DFT results

| Formula | System | Method | Remark | C_Q (e²qQ/h) of ⁶⁷Zn [MHz] |
|---|---|---|---|---|
| amorphous In-Ga-Zn oxide (In:Ga:Zn = 5:1:6) | Zn atom (bonded to 6 O; to 5 O without the defect; 4.00 Å from the defect) at an O vacancy (charge +2; the missing O was bonded to 2 In and 2 Zn; nearest metals Zn at 1.9 Å, In at 2.2 Å, In at 2.3 Å, Zn at 2.6 Å and Ga at 3.2 Å) | LAK on r²SCAN geometries | such values missed their lab check; a learned potential made the glass | -23.0 |